Computed values

[HSE06 on r2SCAN+rVV10 geometries] rock-salt Al0.67Sc0.33N with 6.25% of the cations replaced by Ca and 2.08% of the N atoms removed for charge neutrality, σ = 0, single SQS configuration, Al29Sc16Ca3N47 (remark: the same calculation in r2SCAN+rVV10 missed its lab check): energy difference from the wurtzite phase, E − E_wurtzite = 111.6 meV per formula unit
[scalar-relativistic r2SCAN] free pair of neutral yttrium and zirconium atoms, best candidate found for the electronic ground state: relative energy E_rel of the second-lowest vs. the lowest electronic configuration found at 1.1 Å = 0.16 eV, relative energy E_rel of the second-lowest vs. the lowest electronic configuration found at 1.2 Å = 0.47 eV, relative energy E_rel of the second-lowest vs. the lowest electronic configuration found at 1.3 Å = 0.33 eV, relative energy E_rel of the second-lowest vs. the lowest electronic configuration found at 1.4 Å = 0.10 eV, relative energy E_rel of the second-lowest vs. the lowest electronic configuration found at 1.5 Å = 0.33 eV, relative energy E_rel of the second-lowest vs. the lowest electronic configuration found at 1.6 Å = 0.03 eV